Simulation summary

When monoclinic La2SiO5 is calculated with DFT-PBEsol, the net magnetic moment μ is 0.0 μB/atom.